{"compound": "SrSi7P10", "space_group": "P1, no. 1", "method": "HSE06", "ε_inf": 9.52, "optical index n": 3.08, "optical anisotropy Δn": 0.093, "sub-bandgap reflectance": 0.260, "optical polarizability [Å³ per formula unit]": 64.7}
{"compound": "LiCuO2", "space_group": "C2/m, no. 12", "method": "r²SCAN", "ε_inf": 6.51, "ionic dielectric constant": 6.97, "optical index n": 2.55, "optical anisotropy Δn": 1.362, "sub-bandgap reflectance": 0.191, "optical polarizability [Å³ per formula unit]": 5.75}
{"compound": "K2MnNb6Cl18", "space_group": "R-3, no. 148", "method": "r²SCAN+U and HSE06", "ε_inf": 4.41, "ionic dielectric constant": 5.12, "optical index n": 2.10, "optical anisotropy Δn": 0.007, "sub-bandgap reflectance": 0.126, "optical polarizability [Å³ per formula unit]": 79.2}
{"compound": "K2AuAsS4", "space_group": "P21/m", "method": "r²SCAN and r²SCAN+rVV10", "ε_inf": 4.65, "ionic dielectric constant": 3.94, "optical index n": 2.16, "optical anisotropy Δn": 0.290, "sub-bandgap reflectance": 0.134, "optical polarizability [Å³ per formula unit]": 27.4}
{"compound": "AgCuVO4", "space_group": "Pnma, no. 62", "method": "HSE06", "ε_inf": 4.73, "optical index n": 2.17, "optical anisotropy Δn": 0.052, "sub-bandgap reflectance": 0.137, "optical polarizability [Å³ per formula unit]": 11.0}
{"compound": "Cu2WSe4", "space_group": "P-42m", "method": "r²SCAN and r²SCAN+rVV10", "ε_inf": 6.64, "ionic dielectric constant": 0.38, "optical index n": 2.58, "optical anisotropy Δn": 0.411, "sub-bandgap reflectance": 0.194, "optical polarizability [Å³ per formula unit]": 26.1}
{"compound": "SmBi2O4Cl", "space_group": "P4/mmm, no. 123", "method": "HSE06", "ε_inf": 4.89, "optical index n": 2.21, "optical anisotropy Δn": 0.154, "sub-bandgap reflectance": 0.142, "optical polarizability [Å³ per formula unit]": 18.5}
{"compound": "Sr2LaTa3O11", "space_group": "Immm, no. 71", "method": "r²SCAN", "remark": "has imaginary modes", "ε_inf": 4.18, "optical index n": 2.04, "optical anisotropy Δn": 0.096, "sub-bandgap reflectance": 0.118, "optical polarizability [Å³ per formula unit]": 29.9, "max. polar LO freq. [cm⁻¹]": 845}